Simulation summary

Calculations on Sc5Pd3 (space group P63/mcm) with r2SCAN yield a density of 5.75 g/cm³, an energy above competing phases of 35 meV/atom, a cohesive energy of 4.74 eV/atom and a states at Fermi level of 0.86 per eV per atom.

Calculations on Ti3ZnN (space group Pm-3m) with r2SCAN yield a density of 5.43 g/cm³, an energy above competing phases of 23 meV/atom, a cohesive energy of 5.04 eV/atom and a states at Fermi level of 0.61 per eV per atom.

Calculations on WRe2B (space group Cmcm) with r2SCAN yield a density of 18.71 g/cm³, an energy above competing phases of -23 meV/atom, a cohesive energy of 7.56 eV/atom and a states at Fermi level of 0.43 per eV per atom.

Calculations on H-LaBO3 (space group P21/m) with r2SCAN yield a density of 5.11 g/cm³, an energy above competing phases of 16 meV/atom and a cohesive energy of 7.03 eV/atom. In experiments on it, the density is 5.12 g/cm³ (high-temperature monoclinic, X-ray density).

Calculations on Mg3SeS2 (space group P-3m1) with r2SCAN yield a density of 3.22 g/cm³, an energy above competing phases of 15 meV/atom and a cohesive energy of 3.85 eV/atom.

Calculations on Cu2O(SO4) (space group C2/m) with r2SCAN yield a density of 4.17 g/cm³, an energy above competing phases of 17 meV/atom and a cohesive energy of 4.21 eV/atom. Measurements on it find a density of 4.171 g/cm³ (dolerophanite, 298 K, X-ray diffraction).

Calculations on BaZr2O5 (space group C2/m) with r2SCAN yield a density of 5.44 g/cm³, an energy above competing phases of 88 meV/atom and a cohesive energy of 7.02 eV/atom.

With r²SCAN+rVV10, we obtain for Ga4GeSb2Te (space group I-42m) a density of 5.48 g/cm³, an energy above competing phases of 5 meV/atom and a cohesive energy of 3.23 eV/atom.

With r²SCAN+rVV10, we obtain for Cs2WO4 (space group Pnma) a density of 5.40 g/cm³, an energy above competing phases of -115 meV/atom and a cohesive energy of 5.45 eV/atom.

With r2SCAN, we obtain for Sc2ZnN (space group P63/mmc) a density of 4.46 g/cm³, an energy above competing phases of 165 meV/atom, a cohesive energy of 4.71 eV/atom and a states at Fermi level of 0.60 per eV per atom.

With r2SCAN, we obtain for Nd2GeO5 (space group P21/c) a density of 6.31 g/cm³ and an energy above competing phases of -16 meV/atom. As measured, Nd2GeO5 (phase not stated) has a density of 6.55 g/cm³.

With r2SCAN, we obtain for A15 Mo3Ir a density of 12.95 g/cm³, an energy above competing phases of 73 meV/atom and a states at Fermi level of 1.11 per eV per atom.

With r2SCAN, we obtain for ZnAlAsS (space group R3m) a density of 3.90 g/cm³, an energy above competing phases of 2 meV/atom and a cohesive energy of 3.52 eV/atom.

Calculations on Na7Cd (space group Fm-3m) with r2SCAN yield a density of 1.71 g/cm³, an energy above competing phases of 38 meV/atom, a cohesive energy of 1.07 eV/atom and a states at Fermi level of 0.55 per eV per atom.

With r2SCAN, we obtain for HfNi4Pd (space group F-43m) a density of 11.43 g/cm³, an energy above competing phases of -14 meV/atom, a cohesive energy of 5.28 eV/atom and a states at Fermi level of 0.79 per eV per atom.

Calculations on ordered Sc0.125Ga0.875N (space group Cm) with r2SCAN yield a density of 5.70 g/cm³, an energy above competing phases of 71 meV/atom and a cohesive energy of 4.66 eV/atom.

With r2SCAN, we obtain for BaPdSi3 (space group I4mm) a density of 5.46 g/cm³, an energy above competing phases of 30 meV/atom, a cohesive energy of 4.52 eV/atom and a states at Fermi level of 0.35 per eV per atom.

Calculations on In2O3 (space group Pbcn) with r2SCAN yield a density of 7.47 g/cm³, an energy above competing phases of 39 meV/atom and a cohesive energy of 4.48 eV/atom. In the lab, In2O3 (cubic, Ia-3) shows a density of 7040 kg/m³ and a cohesive energy of 4.4626 eV per atom (0 K).

Calculations on chalcopyrite AgGaTe2 with r²SCAN+rVV10 yield a density of 5.96 g/cm³, an energy above competing phases of -25 meV/atom and a cohesive energy of 3.10 eV/atom. Experiment gives AgGaTe2 (I-42d) a density of 6.05 g/cm³ (chalcopyrite, X-ray) and a cohesive energy of 2.81 eV per atom (heat of atomization).

Calculations on Bi3FeO7 (space group C2221) with r2SCAN yield a density of 8.79 g/cm³, an energy above competing phases of 60 meV/atom and a cohesive energy of 4.08 eV/atom.

Calculations on Li3Nb3TeO12 (space group P1) with r2SCAN yield a density of 4.94 g/cm³, an energy above competing phases of 11 meV/atom and a cohesive energy of 5.60 eV/atom.

With r²SCAN+rVV10, we obtain for Ba3AlSb3 (space group Cmce) a density of 4.96 g/cm³, an energy above competing phases of -29 meV/atom and a cohesive energy of 3.82 eV/atom. Experimentally, it has a density of 4.998 g/cm³ (orthorhombic, X-ray density).

With r2SCAN, we obtain for PdAu4 (space group C2/m) a density of 17.35 g/cm³, an energy above competing phases of 18 meV/atom, a cohesive energy of 3.61 eV/atom and a states at Fermi level of 0.27 per eV per atom.

With r2SCAN, we obtain for Pd5Al3 (space group Pbam) a density of 8.91 g/cm³, an energy above competing phases of 0 meV/atom, a cohesive energy of 4.76 eV/atom and a states at Fermi level of 0.35 per eV per atom. In experiments on Pd5Al3 (Pbam), the density is 9.073 g/cm³ (X-ray).

With r²SCAN+rVV10, we obtain for LuAl3C3 (space group P63/mmc) a density of 5.75 g/cm³, an energy above competing phases of -87 meV/atom and a cohesive energy of 6.05 eV/atom.

With r2SCAN, we obtain for Zr3GeO8 (space group I-42m) a density of 5.96 g/cm³, an energy above competing phases of 2 meV/atom and a cohesive energy of 6.89 eV/atom.

Calculations on Ca5Ga6O14 (space group Cmc21) with r2SCAN yield a density of 4.13 g/cm³, an energy above competing phases of 2 meV/atom and a cohesive energy of 5.28 eV/atom.

Calculations on Ho3O4I (space group Cmcm) with r2SCAN yield a density of 8.15 g/cm³ and an energy above competing phases of 20 meV/atom.

Calculations on Ho6IrO12 (space group R-3) with r2SCAN yield a density of 9.07 g/cm³ and an energy above competing phases of -27 meV/atom.

With r2SCAN, we obtain for SrRh5As2 (space group Immm) a density of 9.27 g/cm³, an energy above competing phases of 28 meV/atom, a cohesive energy of 4.90 eV/atom and a states at Fermi level of 0.51 per eV per atom.

Calculations on Hf4BN2 (space group Cmcm) with r2SCAN yield a density of 13.14 g/cm³, an energy above competing phases of 57 meV/atom, a cohesive energy of 7.22 eV/atom and a states at Fermi level of 0.28 per eV per atom.

Calculations on GaSbO4 (space group Cmmm) with r²SCAN+U yield a density of 6.56 g/cm³ and an energy above competing phases of -99 meV/atom. In experiments on GaSbO4 (tetragonal, P42/mnm), the density is 6.57 g/cm³ (powder, from lattice parameters, X-ray density).